Simulation summary

Q: What does r2SCAN shifted to the HSE06 gap give for ordered Rb0.5K1.5CdH4 (space group P-3m1, no. 164)?
A: The RI at 589 nm (polarization ⊥ c) is 1.72 and the c-axis refractive index at 589 nm is 1.75.